First-principles data

Crystal	Space group	System	Theory	Remark	Calculated widest DOS gap near the Fermi level EF [eV]	measured
Nb2O5	P-1	substitutional Ni impurity at the Nb site (NiNb), 1/8 substitution	HSE06	doubtful	0.835	Nb2O5 (phase not stated): band gap = 3.4 eV (n-type)